r²SCAN+U run on LiLa2MoO6 in P21/c finished: free energy of adsorption ΔG_ads of OH = -0.88 eV, O₂ evolution overvoltage = 1.88 V, reaction Gibbs energy ΔG of the OH-to-O step = 0.07 eV, absolute deviation of ΔG_O − ΔG_OH from 1.6 eV = 1.53 eV
r²SCAN+U run on TaTiCrO6 in #102 finished: free energy of adsorption ΔG_ads of OH = 0.64 eV, reaction Gibbs energy ΔG of the OH-to-O step = 1.36 eV, absolute deviation of ΔG_O − ΔG_OH from 1.6 eV = 0.24 eV
r²SCAN+U run on Fe9O10 in #2 finished: free energy of adsorption ΔG_ads of OH = 1.17 eV, O₂ evolution overvoltage = 0.15 V, reaction Gibbs energy ΔG of the OH-to-O step = 1.38 eV, absolute deviation of ΔG_O − ΔG_OH from 1.6 eV = 0.22 eV
r²SCAN+U run on V4SrO10 in #2 finished: free energy of adsorption ΔG_ads of OH = 1.63 eV
r²SCAN+U run on HfV3O9 in Cc finished: free energy of adsorption ΔG_ads of OH = -0.89 eV
r²SCAN+U run on Fe2Ge3O8 in #12 finished: free energy of adsorption ΔG_ads of OH = 0.09 eV, O₂ evolution overvoltage = 1.23 V, reaction Gibbs energy ΔG of the OH-to-O step = 2.46 eV, absolute deviation of ΔG_O − ΔG_OH from 1.6 eV = 0.86 eV
r2SCAN meta-GGA run on Na3AgO2 in Ibam finished: free energy of adsorption ΔG_ads of OH = 0.41 eV, O₂ evolution overvoltage = 0.95 V, reaction Gibbs energy ΔG of the OH-to-O step = 2.18 eV, absolute deviation of ΔG_O − ΔG_OH from 1.6 eV = 0.58 eV
r²SCAN+U run on MnSr2SbO6 in #87 finished: free energy of adsorption ΔG_ads of OH = 0.36 eV, O₂ evolution overvoltage = 1.04 V, reaction Gibbs energy ΔG of the OH-to-O step = 2.27 eV, absolute deviation of ΔG_O − ΔG_OH from 1.6 eV = 0.67 eV
r²SCAN+U run on GeVO4 in #109 finished: free energy of adsorption ΔG_ads of OH = 0.39 eV, O₂ evolution overvoltage = 1.51 V, reaction Gibbs energy ΔG of the OH-to-O step = 0.71 eV, absolute deviation of ΔG_O − ΔG_OH from 1.6 eV = 0.89 eV
r2SCAN meta-GGA run on alpha-GaAgO2 in #166 finished: free energy of adsorption ΔG_ads of OH = 1.52 eV, O₂ evolution overvoltage = 1.03 V, reaction Gibbs energy ΔG of the OH-to-O step = 2.26 eV, absolute deviation of ΔG_O − ΔG_OH from 1.6 eV = 0.66 eV
r²SCAN+U run on NiGeTeO6 in #163 finished: free energy of adsorption ΔG_ads of OH = 1.75 eV, O₂ evolution overvoltage = 1.37 V, reaction Gibbs energy ΔG of the OH-to-O step = 2.60 eV, absolute deviation of ΔG_O − ΔG_OH from 1.6 eV = 1.00 eV
r²SCAN+U run on monoclinic MoGd2O6 finished: free energy of adsorption ΔG_ads of OH = 2.76 eV, O₂ evolution overvoltage = 1.53 V, reaction Gibbs energy ΔG of the OH-to-O step = 2.11 eV, absolute deviation of ΔG_O − ΔG_OH from 1.6 eV = 0.51 eV
r²SCAN+U run on delafossite CuFeO2 in R-3m finished: free energy of adsorption ΔG_ads of OH = 0.94 eV, O₂ evolution overvoltage = 0.89 V, reaction Gibbs energy ΔG of the OH-to-O step = 2.12 eV
r2SCAN meta-GGA run on NbSmNaRbO5 in #129 finished: free energy of adsorption ΔG_ads of OH = 1.06 eV, O₂ evolution overvoltage = 1.26 V, reaction Gibbs energy ΔG of the OH-to-O step = 2.49 eV, absolute deviation of ΔG_O − ΔG_OH from 1.6 eV = 0.89 eV
r²SCAN+U run on perovskite MoCaO3 finished: free energy of adsorption ΔG_ads of OH = -0.59 eV, O₂ evolution overvoltage = 1.42 V, reaction Gibbs energy ΔG of the OH-to-O step = 0.59 eV, absolute deviation of ΔG_O − ΔG_OH from 1.6 eV = 1.01 eV
r²SCAN+U run on KGe2V3O9 in P63/mmc finished: free energy of adsorption ΔG_ads of OH = 0.28 eV, O₂ evolution overvoltage = 1.41 V, reaction Gibbs energy ΔG of the OH-to-O step = 0.08 eV, absolute deviation of ΔG_O − ΔG_OH from 1.6 eV = 1.52 eV